With r2SCAN, we obtain for a (110) slab of NbRu5Si4 (P4/mmm) (8.2 Å slab) a specific surface energy of 2.10 J m⁻².
Calculations on Ti4Mn4Co4Sn3Ge (P-43m) with PBEsol yield an atomic volume of 13.0 Å³/atom.